DFT results

Zn9Fe3N8 (space group P-1) was studied in r²SCAN, where its volume equals 11.4 Å³ per atom.
Within r²SCAN, Sr3IrO5 (space group P2_1) (remark: the magnetic order is undecided) is found to have a net magnetic moment μ of 0.11 Bohr magnetons per atom.